Calculated properties

Q: What does transition-state theory on r²SCAN-D4//PBE0-D3(BJ) give for the gas-phase reaction SbBr3 + H2O → SbBr2(OH) + HBr (remark: not checked against measurements; the saddle lies below the separated products; the barrier from the reactants' complex may be much higher)?
A: The log10 of the reaction frequency per molecule (s⁻¹) in 100 Pa of co-reactant at 200 °C is -1.2, the log10 of the reaction frequency per molecule (s⁻¹) in 100 Pa of co-reactant at 300 °C is -0.5 and the log10 of the reaction frequency per molecule (s⁻¹) in 100 Pa of co-reactant at 400 °C is 0.0.

Task: estimate the transition-state theory on ωB97M(2)//PBE0-D3(BJ) result for the gas-phase reaction AlHMe2 + H2O → AlMe2(OH) + H2 (remark: not checked against measurements; the reactants first form a complex; the barrier from the reactants' complex may be much higher).
Answer: log10 of the reaction frequency per molecule (s⁻¹) in 100 Pa of co-reactant at 200 °C 4.6, log10 of the reaction frequency per molecule (s⁻¹) in 100 Pa of co-reactant at 300 °C 4.3 and log10 of the reaction frequency per molecule (s⁻¹) in 100 Pa of co-reactant at 400 °C 4.1